With ωB97X-D3(BJ), we obtain for gaseous AlH2(OEt) (name: ethoxodihydridoaluminium) a distance between the central Al atom and a coordinating H atom of 1.582 Å, a d(Al–O) of 1.690 Å, a θ(H–Al–H) of 125 °, a θ_min(H–Al–O) of 117 ° and a maximum H–Al–O valence angle of 119 °.
Calculations on gaseous AlH3(NCMe) (name: (acetonitrile)trihydridoaluminium) with ωB97X-D3(BJ) yield a distance between the central Al atom and a coordinating H atom of 1.597 Å, a d(Al–N) of 2.050 Å, a θ(H–Al–H) of 118 ° and a θ_H-Al-N of 99 °.
With ωB97X-D3(BJ), we obtain for gaseous AlHI⁻ (singlet, anion of: hydridoiodoaluminium) a d(Al–H) of 1.680 Å, a d(Al–I) of 2.711 Å and a θ_H-Al-I of 92 °.
Calculations on gaseous [AlH2(OH)]2 with PBE0-D3(BJ) yield a coordination bond length Al-H, central atom to ligand of 1.584 Å, a coordination bond length Al-O, central atom to ligand of 1.857 Å, an IAO atomic charge at the Al centre of 0.95 e, a QTAIM charge on the central Al of 2.37 e and an interatomic distance between the two central atoms of 2.816 Å.
Calculations on gaseous AlHF2⁺ (doublet, cation of: difluorohydridoaluminium) with ωB97X-D3(BJ) yield a d(Al–H) of 2.091 Å, a distance between the central Al atom and a coordinating F atom of 1.599 Å, a θ(F–Al–F) of 164 ° and a θ_F-Al-H of 98 °.
Calculations on gaseous AlH2(OSiH3)⁻ (doublet, anion of: dihydrido(siloxo)aluminium) with ωB97X-D3(BJ) yield a distance between the central Al atom and a coordinating H atom of 1.631 Å, a d(Al–O) of 1.785 Å, a θ(H–Al–H) of 112 °, a θ_min(H–Al–O) of 108 ° and a maximum H–Al–O valence angle of 109 °.
With ωB97X-D3(BJ), we obtain for gaseous AlH2(nPr)⁺ (doublet, cation of: dihydrido(propyl)aluminium) a distance between the central Al atom and a coordinating H atom of 1.558 Å, a distance between the central Al atom and a coordinating C atom of 2.205 Å, a θ_min(C–Al–H) of 106 °, a maximum C–Al–H valence angle of 107 ° and a θ(H–Al–H) of 145 °.
Calculations on the pre-reactive complex of the abstraction AlH(CH₃)₂ + Cl → Al(CH₃)₂ + HCl in the gas phase (spin multiplicity 2) with ωB97X-D3(BJ) yield a d(Al–H) for the bond broken by the reaction of 1.59 Å, a Mayer bond order of the Al–H bond broken in the reaction of 0.94, a Cl–H distance (bond formed in the reaction) of 3.15 Å and a Mayer bond index of the Cl-H bond that the reaction creates of 0.00.
Calculations on gaseous AlH2(NMe2)⁻ (doublet, anion of: (dimethylamido)dihydridoaluminium) with ωB97X-D3(BJ) (remark: the ion is at best metastable) yield a distance between the central Al atom and a coordinating H atom of 1.632 Å, a d(Al–N) of 1.855 Å, a θ(H–Al–H) of 115 ° and a θ_H-Al-N of 108 °.